When GaAlSbAs [No. 160] is calculated with PET-MAD-S 1.6 (machine-learned potential) (remark: doubtful: the cell and its end members may not have kept one structure), the energy of mixing from GaAlSb2 and GaAlAs2 in the R3m structure is 12.34 meV/atom.